DFT results

formula; symmetry; system; functional; remark; result
monoclinic Ge3S5Se; Cm; -; r²SCAN+rVV10; -; theoretical smallest direct gap 0.534 eV
Al5In3; Amm2; -; PET-MAD-S 1.6 (machine-learned potential); doubtful: it relaxed to a cell whose proportions differ from the given one's by over 8%; volume 21.6 Å³/atom
monoclinic HfCs2Cl4Br2; C2/m; -; PBEsol; -; static permittivity 8.2
RbCrF6; R-3; -1.2% biaxial strain in the (0001) plane; HSE06; -; theoretical band gap 2.92 eV
hexagonal Al3CuPt2Y3; P-62m; -; r2SCAN; -; "density 7.612 g/cm³; mean distance to the nearest neighbour 2.747 Å; lattice constant a 7.187 Å; lattice constant c 3.909 Å; mean distance from the Pt site to its 9 nearest neighbours 2.881 Å"
orthorhombic Al4AuPt5Ca2; Cmmm; ε_[001] = +1.5%, uniaxial; CHGNet 0.3.0 (machine-learned potential); without LO-TO splitting; top optical phonon 316 cm-1
Hf6N2O; P-31m; on the lattice of Ti6N2O; LDA; -; density of states within about 0.2 eV of the Fermi level 0.649 states/eV per atom
trigonal AlInN2; P3m1; -0.5% (11-20) biaxial strain; r2SCAN; -; "energy relative to the unstrained cell 0.756 meV/atom; mean in-plane stress, positive in tension -1.673 GPa"